Simulation summary

1. Ba3Se2S (C2/c): r2SCAN+rVV10 mean on site force constant (Ba) 70 N/m, mean on site force constant (Se) 62 N/m, mean on site force constant (S) 55 N/m
2. BaNb2O3(PO4)2 (R-3c): r2SCAN meta-GGA mean on site force constant (Ba) 63 N/m, mean on site force constant (Nb) 496 N/m, mean on site force constant (P) 985 N/m, mean on site force constant (O) 306 N/m
3. α-BeCl2 (Ibam): r2SCAN+rVV10 mean on site force constant (Be) 150 N/m, mean on site force constant (Cl) 110 N/m
4. Cu3InO6 (Cmmm): r2SCAN meta-GGA mean on site force constant (Cu) 319 N/m, mean on site force constant (In) 227 N/m, mean on site force constant (O) 213 N/m
5. Cl1 Ho1 O3 Te1 (Pnma, #62): r2SCAN meta-GGA mean on site force constant (Ho) 225 N/m, mean on site force constant (Te) 507 N/m, mean on site force constant (Cl) 47 N/m, mean on site force constant (O) 231 N/m
6. Ca1 O11 P4 (P21/c, #14): r2SCAN meta-GGA mean on site force constant (Ca) 144 N/m, mean on site force constant (P) 1046 N/m, mean on site force constant (O) 409 N/m
7. α-Nb2C (Pnma, #62): r2SCAN meta-GGA mean on site force constant (Nb) 271 N/m, mean on site force constant (C) 256 N/m
8. Al1 Co2 Fe1 (P4/mmm, #123): r2SCAN meta-GGA mean on site force constant (Co) 189 N/m, mean on site force constant (Fe) 207 N/m, mean on site force constant (Al) 168 N/m
9. La1 Mo2 O8 Sr1 (I-4, #82): r2SCAN+U mean on site force constant (Sr) 114 N/m, mean on site force constant (La) 174 N/m, mean on site force constant (Mo) 757 N/m, mean on site force constant (O) 219 N/m
10. Ba2 O2 Ru1 Se2 (C2/m, #12): r2SCAN meta-GGA mean on site force constant (Ba) 95 N/m, mean on site force constant (Ru) 265 N/m, mean on site force constant (O) 153 N/m, mean on site force constant (Se) 87 N/m
11. Ge6 Ir7 Sc4 (Im-3m, #229): r2SCAN meta-GGA mean on site force constant (Sc) 96 N/m, mean on site force constant (Ir) 217 N/m, mean on site force constant (Ge) 196 N/m
12. MnCrAsO6 (P42nm): r2SCAN+U mean on site force constant (Mn) 449 N/m, mean on site force constant (Cr) 398 N/m, mean on site force constant (As) 485 N/m, mean on site force constant (O) 282 N/m
13. Mg2Ga2Te2S3 (P-3m1): r2SCAN+rVV10 mean on site force constant (Mg) 66 N/m, mean on site force constant (Ga) 170 N/m, mean on site force constant (Te) 129 N/m, mean on site force constant (S) 112 N/m
14. O3 Sr1 V1 (P21/m, #11): r2SCAN+U mean on site force constant (Sr) 112 N/m, mean on site force constant (V) 476 N/m, mean on site force constant (O) 206 N/m
15. C1 V3 Zr3 (Fd-3m, #227): r2SCAN meta-GGA mean on site force constant (Zr) 154 N/m, mean on site force constant (V) 95 N/m, mean on site force constant (C) 173 N/m
16. Br9 Cs3 Nb2 (P63/mmc, #194): r2SCAN+rVV10 mean on site force constant (Cs) 24 N/m, mean on site force constant (Nb) 230 N/m, mean on site force constant (Br) 68 N/m
17. K1 Li1 Se3 Ti1 (C2/c, #15): r2SCAN+rVV10 mean on site force constant (K) 24 N/m, mean on site force constant (Li) 30 N/m, mean on site force constant (Ti) 193 N/m, mean on site force constant (Se) 102 N/m
18. PbPo (Fm-3m): r2SCAN+rVV10 mean on site force constant (Pb) 38 N/m, mean on site force constant (Po) 54 N/m
19. Ge2 Li1 N3 (Cmc21, #36): r2SCAN meta-GGA mean on site force constant (Li) 69 N/m, mean on site force constant (Ge) 463 N/m, mean on site force constant (N) 331 N/m
20. Br1 La5 Sn3 (P63/mcm, #193): r2SCAN meta-GGA mean on site force constant (La) 66 N/m, mean on site force constant (Sn) 67 N/m, mean on site force constant (Br) 72 N/m
21. Pb2 Se5 (P1, #1): r2SCAN+rVV10 mean on site force constant (Pb) 43 N/m, mean on site force constant (Se) 86 N/m
22. F3 Hg1 Na1 (P213, #198): r2SCAN meta-GGA mean on site force constant (Na) 61 N/m, mean on site force constant (Hg) 150 N/m, mean on site force constant (F) 68 N/m
23. sulphotsumoite (Bi3Te2S): r2SCAN+rVV10 mean on site force constant (Bi) 78 N/m, mean on site force constant (Te) 69 N/m, mean on site force constant (S) 58 N/m
24. Cr3 Mg2 Ni1 S8 (R-3m, #166): r2SCAN meta-GGA mean on site force constant (Mg) 111 N/m, mean on site force constant (Ni) 160 N/m, mean on site force constant (Cr) 193 N/m, mean on site force constant (S) 138 N/m